First-principles data

At the DFT (PBEsol) level, ordered PtGe0.5Si0.5 [Pmn21, orthorhombic] (+2% (010) biaxial strain) shows an average volume per atom of 15.8 Å3/atom.
At the PET-OMAD-S (machine-learned potential) level, ScNbCS [R3m, rhombohedral] shows a formation energy of -1.17 eV atom⁻¹.
At the DFT (PBEsol) level, VTi3Si4 [Pmmm, orthorhombic] (+0.5% (001) biaxial strain) shows an average volume per atom of 13.8 Å3/atom.
According to PET-OMat-S (machine-learned potential), CrFeZn2 [P4/mmm, tetragonal] (remark: not the ground state) has a C11 of 89.63 GPa, a C12 of 123.7 GPa, a C13 of 83.39 GPa, a C33 of 143.6 GPa and a C44 of 93.46 GPa.
Experiment gives ZnSe0.5Te0.5 (alloy, F-43m) a band gap of 2.3 eV. At the HSEsol level, ordered ZnSe0.5Te0.5 [P-4m2, tetragonal] shows a calculated energy gap of 1.89 eV.
According to DFT (PBE), ordered Sc0.5Al0.5BN2 [P-42m, tetragonal] has an average volume per atom of 9.0 Å3/atom.
At the DFT (PBE) level, GaAuS3 [C2/c] shows a direction-averaged hole mass mh (harmonic mean) of 0.787 m₀.
At the r2SCAN0 level, Na2H4NiSe2O10 [P-1] (-2% biaxial strain in the (100) plane) shows a net magnetic moment μ of 0.11 Bohr magnetons per atom.
At the r2SCAN+D3(BJ) level, Ga8Te3Se3S2 [Pm] shows an average electron effective mass of 0.19 m₀.
At the PET-OMat-S (machine-learned potential) level, SrF2 [Pnma, orthorhombic] (+2.4% shear, axes [001] and [010]) shows a strain-induced change in total energy of 0.144 meV/atom and a τ_shear of 0.130 GPa.
In experiments on unstrained ZnS (sphalerite, F-43m), the band gap is 3.54 eV (298 K). At the GW (G₀W₀@PBE) level, zinc-blende ZnS [F-43m] (+1% biaxial strain in the (111) plane) shows a calculated energy gap of 3.25 eV.
According to DFT (PBEsol), GeSi2O6 [C2, monoclinic] (-1% [001] uniaxial strain) has a longest Ge–neighbour distance in the first coordination sphere of 1.744 angstrom and an avg. transverse strain εT of 0.225 %.